DFT results

crystal & system & functional & remark & formation energy from the H-passivated site (charge 0) [eV] \\
\hline
O dangling bond (backed by one Si) near the interface of SiO2 on Si(001) under 1.5% biaxial compression & 5.4 Å into a-SiO$_{2}$ from interface 1, E$_{F}$ = E$_{VBM}$(Si), H$_{2}$ molecule reference & hybrid DFT (HSE06) & one site in one model; not checked against measurements & 3.19 \\